DFT results

GeInSbSe (P3m1) | EV93 | hole effective mass (harmonic mean over directions): 0.235 m₀
ScGe2SbSe5 (Cm) | PBEsol | bulk elastic modulus: 47 GPa
VIr (Pm-3m) | AM05+SOC | calculated energy gap: 0.0 eV
B2Al3N3P2 (R3m) | PBEsol | min. optical phonon freq. at Γ (imag. as negative): 97.49 cm^-1
PbNbO3 (Pm-3m) | r2SCAN | calculated energy gap: 0.0 eV
Sc2Te (I4/mmm), +3% (001) biaxial strain | PBEsol | mean atomic volume: 23 Å³/atom
LaHgSbO (P4/nmm) | HSE06 | min. optical phonon freq. at Γ (imag. as negative): 35.22 cm^-1
Na2Au2Ba2Te3Se (P1) | PET-OMat-S (machine-learned potential) | polycrystalline transverse sound velocity: 1.206 km s⁻¹ | elastic-constant Debye temperature TD: 122.8 K
TiPt6Pd (P4/mmm), -2% (001) biaxial strain | EAM (force field) | strain energy per atom: 8.072 meV atom⁻¹ | direction-averaged in-plane stress σip (positive for tension): -4.224 GPa
BaNaN (I4mm) | RPA@r2SCAN (remark: doubtful: it includes the strain energy of another functional's geometry) | ΔEf: 0.3 eV/atom
CdHgZn2Te4 (Cm), -1% uniaxial strain along [100] | Stillinger-Weber (force field) | mean atomic volume: 31 Å³/atom
MgZr3 (Pmm2) | rev-vdW-DF2 | ΔEf: 0.1 eV/atom